* Dy$_{4}$NiTl(311) slab in F$\bar{4}$3m, No. 216, spin-restricted: r²SCAN surface energy 1.18 J/m2
* BaAl$_{4}$O$_{7}$(100) slab in C2/c, No. 15: r²SCAN surface energy 1.27 J/m2